First-principles data

Formula & Theory & Nearest P neighbor distance in the transition-state geometry of the most favorable hop [Å] & Δz from the clean surface's topmost atom, at the saddle point of the hop with the lowest activation energy [Å] & Bader charge in the transition state (TS) of the easiest hop [e] & Absolute value of the Hirshfeld-projected spin moment on the adatom, easiest-hop TS [μB] \\
\hline
a single Ge adatom on bare InP(110) & r2SCAN+rVV10 & 2.44 & 1.32 & 0.19 & 0.04 \\